Calculated properties

[ωB97M-V//ωB97X-D3(BJ)] gas-phase dissociative electron attachment e⁻ + [Al(NMe2)3]2 → Al(NMe2)3⁻ + Al(NMe2)3 (remark: not checked against measurements): thermochemical threshold energy at 0 K = 2.41 eV
[r2SCAN ΔSCF] diamond-cubic Ge [Fd-3m], interstitial F next to interstitial O, at the measured lattice, charge +1, atom: O with 2 Ge at 1.78 to 1.83 Å, part of the defect (remark: such values missed their lab check; one k-point can split like atoms by about 0.3 eV): core-level O 1s binding-energy shift (relative to interstitial O at charge 0) = 0.65 eV, initial-state part of the O 1s shift (relative to interstitial O at charge 0) = 0.71 eV, final-state (screening) part of the O 1s shift (relative to interstitial O at charge 0) = -0.06 eV
[HSE] monoclinic zirconium dioxide, Au_Zr center, lowest formation energy configuration for each q (remark: not checked against measurements): transition level above the valence band top at a hydrostatic volume change of -1.5% (+1/-1) = 1.429 eV, transition level above the valence band top at a hydrostatic volume change of +1.5% (+1/-1) = 1.359 eV, transition level above the valence band top at -2% biaxial strain in the (001) plane (+1/-1) = 1.740 eV, transition level above the valence band top at +2% biaxial strain in the (001) plane (+1/-1) = 1.169 eV, transition level above the valence band top at -1% strain under uniaxial stress along [100] (+1/-1) = 1.414 eV, transition level above the valence band top at +1% strain under uniaxial stress along [100] (+1/-1) = 1.369 eV
[r²SCAN] Mg and Hf co-doped wurtzite AlN (8.33% and 8.33% of cation sites, respectively), (0001) film, +1% epitaxial strain, one Al40Mg4Hf4N48 SQS supercell (remark: not checked against measurements): longitudinal sound speed along c at open circuit = 8.96 km/s
[PBE0-D4//rev-vdW-DF2] solid Cu(C14H28N3OS)2 (C14H28N3OS has SMILES CC(C)N(C(=O)N=C([S-])N(C(C)C)C(C)C)C(C)C), P-1 molecular crystal with 1 formula unit in the primitive unit cell (remark: the same calculation in rev-vdW-DF2 missed its lab check on differences between like compounds): static sublimation energy (no vibrations) = 174.3 kJ/mol, sublimation enthalpy at 298 K = 171.8 kJ/mol, D4 dispersion part of the static sublimation energy = 197.4 kJ/mol
[optB88-vdW//rev-vdW-DF2] decomposition of adsorbed cyclo[CH(O)CH2CH2CHCHCH2CH2CH] to adsorbed 1,5-cyclooctadiene and adsorbed O on Ru(0001), cod: 1,5-cyclooctadiene (remark: the same calculation in rev-vdW-DF2 missed its lab check): activation barrier from the adsorbed reactant = 0.57 eV
[ωB97M-V/SMD//B3LYP-D4] second intermediate in the aqueous cleavage of the Si-Si bond of SiH-Si across the dimer of a nine-atom cage cut from Si(100) and capped with H (a cluster model of silicon) by F⁻, 3 further explicit waters, etchant at 1 mol/L, associative path; at this point: with the bond broken and a new group on the center: Si-Si Wiberg bond order (bond to the leaving group) = 0.05, intrinsic atomic orbital charge on the central Si = 0.73 e, intrinsic atomic orbital charge on the leaving Si = -0.44 e, Si-F Wiberg bond order (new bond) = 0.57
[optB88-vdW//rev-vdW-DF2] the reaction CHCHCCH* → C2H2* + CHC* on Mo(110) (remark: not checked against measurements): reaction energy (each species adsorbed separately) = -0.95 eV